DFT results

Task: estimate the DD-r²SCAN result for a P dopant on an O site (P_O) in monoclinic HfO₂ in P2₁/c, No. 14 (on the O site with 4 Hf neighbours at a mean 2.20 Å, net spin 1 μB at charge +4 and 0 μB at charge +3) (remark: it has rearranged away from the named sites; one charge is never the lowest (negative U); the host also self-traps holes; such barriers missed their lab check, and real ones can be far lower).
Answer: hole capture barrier Eb (classical, CCD, initial charge state q = +3) 0.40 eV and Marcus barrier for hole capture in charge state +3 0.36 eV

Q: What does HSE give for an O dopant on a N site (O_N) in β-Si₃N₄ (on the N site with 3 Si neighbours at a mean 1.74 Å, net spin 1 μB at charge -2 and 0 μB at charge -3, in a metastable form at charge -3) (remark: it has rearranged away from the named sites; one charge is never the lowest (negative U); such barriers missed their lab check, and real ones can be far lower)?
A: The classical activation energy for electron capture at charge -2, from the CC diagram is 0.03 eV and the Marcus electron-capture barrier, q = -2 is 0.02 eV.

Q: What does DD-r²SCAN give for a Cl–S defect pair (Clᵢ–S_Si) in Si-I (net spin 0 μB at charge +1 and 1 μB at charge 0) (remark: it has rearranged away from the named sites; one vibration describes it poorly; from an extrapolated curve; such barriers missed their lab check, and real ones can be far lower)?
A: The classical activation energy for electron capture at charge +1, from the CC diagram is 0.00 eV and the Marcus electron-capture barrier, q = +1 is 0.00 eV.

Q: What does r²SCAN give for a Li dopant on a Ga site (Li_Ga) in wurtzite GaN in P6₃mc, No. 186 (net spin 1 μB at charge -1 and 0 μB at charge -2) (remark: such barriers missed their lab check, and real ones can be far lower)?
A: The classical activation energy for electron capture at charge -1, from the CC diagram is 0.35 eV.